Calculated properties

Task: estimate the HSE result for the (110) surface of cubic TaRuCoGa intermetallic in F$\bar{4}$3m (6.4 Å slab).
Answer: total magnetic moment per atom 0.25 Bohr magnetons per atom

Q: What does PBEsol+SOC give for Mn2Co4Ga2C in I4/mmm?
A: The total magnetic moment per atom is 0.84 Bohr magnetons per atom.

Task: estimate the PBEsol+SOC result for a sheet of OsO2Cl2 in I4/mmm (3 layers) (remark: doubtful).
Answer: total magnetic moment per atom 0.02 Bohr magnetons per atom

Task: estimate the HISS result for monoclinic MnIr$_{2}$Ga$_{4}$ intermetallic in C2/m.
Answer: total magnetic moment per atom 0.51 Bohr magnetons per atom